First-principles data

[HSE06] SrCaAuSb (space group No. 216), +0.75% uniaxial deformation along [100]: atomic volume = 28.8 Å3/atom